ωB97M(2) with measured sublimation enthalpies and rev-vdW-DF2's formation energy of the solid gives the reaction Cu(hfac)(vtms)(g) + 2 Al(CH3CH(CH2)CH3)3(g) → CuAl2(s) + vtms(g) + 19/8 CH3C(CH2)CH3(g) + 13/2 CH2CCH2(g) + 2 H2O(g) + 6 HF(g) (hfac: hexafluoroacetylacetonate, vtms: vinyltrimethylsilane, SiC5H12) (remark: the same calculation in ωB97M-V missed its lab check) a reaction enthalpy at 298 K of 12.55 eV.
CCSD(T) with measured sublimation enthalpies gives the WBr₅ + Zn(C₂H₅)₂ reaction WBr₅(g) + 5 Zn(C₂H₅)₂(g) → W(s) + 5 Zn(C₂H₅)Br(g) + 5 C₂H₄(g) + 5/2 H₂(g) a reaction enthalpy at 298 K of -1.76 eV.
CCSD(T) with measured sublimation enthalpies and rev-vdW-DF2's formation energy of the solid gives the reaction Ti(N(CH3)2)3Cp(g) + Si2H6(g) → TiSi2(s) + CpH(g) + 3 CH3NCH2(g) + 4 H2(g) a reaction enthalpy at 298 K of 3.14 eV.
ωB97M-V with measured sublimation enthalpies gives the reaction Cu(hfac)(vtms)(g) + 7/2 N2O(g) → Cu(s) + vtms(g) + 5/4 CF4(g) + 7/4 CO2(g) + 2 CO(g) + 7/2 N2(g) + HF(g) (hfac: hexafluoroacetylacetonate, vtms: vinyltrimethylsilane, SiC5H12) (remark: this method missed its lab check) a reaction enthalpy at 298 K of -10.68 eV.
ωB97M-V with measured sublimation enthalpies gives the reaction Rh(CH2CHCHCH2)Cp(g) + 9 HCOOH(g) → Rh(s) + 18 CO(g) + 29/2 H2(g) (remark: this method missed its lab check) a reaction enthalpy at 298 K of 12.56 eV.
ωB97M-V with measured sublimation enthalpies and rev-vdW-DF2's formation energy of the solid gives the reaction 8 AlH3(N(CH3)3)(g) + 1/2 [RuCl4]2(g) → RuAl6(s) + 2 AlHCl2(g) + 8 N(CH3)3(g) + 11 H2(g) (remark: this method missed its lab check) a reaction enthalpy at 298 K of -6.97 eV.
ωB97M-V with measured sublimation enthalpies predicts that the reaction Ru(C2H5)Cp(CO)2(g) + 71/8 O2(g) → Ru(s) + 9 CO2(g) + 13/4 H2(g) + 7/4 H2O(g) (remark: this method missed its lab check) has a reaction enthalpy at 298 K of -38.32 eV.
ωB97M-V with measured sublimation enthalpies and rev-vdW-DF2's formation energy of the solid gives the reaction Ti(N(CH3)2)3Cp(g) + 1/2 Si2H6(g) → TiSi(s) + 3 CH3NCH2(g) + 5/2 C2H4(g) + 1/2 H2(g) (remark: this method missed its lab check) a reaction enthalpy at 298 K of 2.95 eV.
ωB97M(2) with measured sublimation enthalpies and rev-vdW-DF2's formation energy of the solid gives the reaction TaH3Cp2(g) + 2/3 Si3H8(g) → TaSi2(s) + 2 CpH(g) + 19/6 H2(g) (remark: the same calculation in ωB97M-V missed its lab check) a reaction enthalpy at 298 K of -0.26 eV.
CCSD(T) with measured sublimation enthalpies and rev-vdW-DF2's formation energy of the solid gives the reaction of 5 TiF₄(g) with 24 SiH₂Cl₂(g) to give Ti₅Si₃(s), 5 SiF₄(g), 16 SiHCl₃(g) and 16 H₂(g) a reaction enthalpy at 298 K of -9.79 eV.
ωB97M-V with measured sublimation enthalpies gives the reaction NiCp(NO)(g) + 5 H2O2(g) → Ni(s) + 5 CO2(g) + 15/2 H2(g) + NO(g) (remark: this method missed its lab check) a reaction enthalpy at 298 K of -14.89 eV.
ωB97M-V with measured sublimation enthalpies and rev-vdW-DF2's formation energy of the solid predicts that the reaction of 5 Mo(CO)₆(g) with 6 SiH₂I₂(g) to give Mo₅Si₃(s), 3 SiI₄(g), 30 CO(g) and 6 H₂(g) (remark: this method missed its lab check) has a reaction enthalpy at 298 K of 7.44 eV.